First-principles data

cubic NbV<sub>4</sub>Ir in F-43m
functional: r2SCAN meta-GGA
density of states within about 0.2 eV of the Fermi level: 1.227 states/eV per atom

hexagonal Fe<sub>3</sub>In in P6<sub>3</sub>/mmc, spin-parallel state
functional: DFT-LDA
density of states within about 0.2 eV of the Fermi level: 0.746 states/eV per atom
spin polarisation near the Fermi level: -3.40 %
largest spin moment on one atom: 2.179 μB